When gas-phase ligand exchange between BBr3 and SiH3N(CH3)2 to form BBr2N(CH3)2 and SiH3Br is calculated with ωB97X-D3(BJ), the B-N distance (new bond in the first product) is 1.39 Å, the B-N Mayer bond order (new bond in the first product) is 1.54, the Hirshfeld charge on the B in the first product is 0.12 e, the Si-Br distance (new bond in the second product) is 2.21 Å, the Si-Br Mayer bond order (new bond in the second product) is 1.13 and the Hirshfeld charge on the Si in the second product is 0.31 e.
We ran B3LYP-D4/C-PCM on the first intermediate in the aqueous cleavage of the B-N bond of B(NH2)(OH)-NHB(NH2)2 (a cluster model of boron nitride) by HF2⁻ (3 further explicit waters, etchant at 1 mol/L, associative path; at this point: adduct) and found that its B-N distance (bond to the leaving group) is 1.495 Å, its B-F distance (new bond) is 1.446 Å and its angle between the new bond and the bond to the leaving group is 112 degrees.
When an intermediate of the gas-phase ligand exchange Ir(Me-amd)(CO)2 + BH3 → IrH(CO)2 + BH2N(C(CH3)(NCH3))(CH3) (singlet, with both the old and the new bonds; Me-amd: N,N'-dimethylacetamidinate) is calculated with ωB97X-D3(BJ), the B-N distance (bond that the reaction forms) is 1.51 Å and the B-N Mayer bond order (bond that the reaction forms) is 0.96.
We ran PBE0-D3(BJ) on gaseous B(NMe2)2 and found that its B-N distance (centre to ligand) is 1.402 Å, its intrinsic atomic orbital charge on the central B is 0.14 e and its Bader charge on the central B is 1.55 e.
When the first transition state in the aqueous cleavage of the B-N bond of B(OH)2-NHB(NH2)2 (a cluster model of boron nitride) by acid hydrolysis with H3O⁺ (3 further explicit waters, etchant at 1 mol/L, associative path; at this point: B-O forms) is calculated with B3LYP-D4/C-PCM, the B-N distance (bond to the leaving group) is 1.557 Å, the magnitude of the imaginary frequency is 172 cm-1, the B-O distance (forming bond) is 2.070 Å and the angle between the forming bond and the bond to the leaving group is 93 degrees.
When the first transition state in the aqueous cleavage of the B-N bond of B(OH)2-NHBH2 (a cluster model of boron nitride) by F⁻ (3 further explicit waters, etchant at 1 mol/L, associative path; at this point: B-F forms) is calculated with B3LYP-D4/C-PCM, the B-N distance (bond to the leaving group) is 1.485 Å, the magnitude of the imaginary frequency is 231 cm-1, the B-F distance (forming bond) is 2.010 Å and the angle between the forming bond and the bond to the leaving group is 97 degrees.
When the first TS in the aqueous-phase, H3PO4-promoted hydrolysis of the B-N bond of SiBN modeled as the cluster B(OH)2-NHSiH3 (3 further explicit waters, etchant at 1 mol/L, associative path; at this point: B-O forms) is calculated with B3LYP-D4/C-PCM, the B-N distance (bond to the leaving group) is 1.557 Å, the magnitude of the imaginary frequency is 172 cm-1, the B-O distance (forming bond) is 2.043 Å and the angle between the forming bond and the bond to the leaving group is 95 degrees.
When TS2 of the aqueous B(OH)2-NHSiH3 + H2O reaction (B–N cleavage, cluster model of SiBN) (3 further explicit waters, in pure water, associative path; at this point: 3 H transfers) is calculated with B3LYP-D4/C-PCM, the B-N distance (bond to the leaving group) is 1.564 Å and the magnitude of the imaginary frequency is 836 cm-1.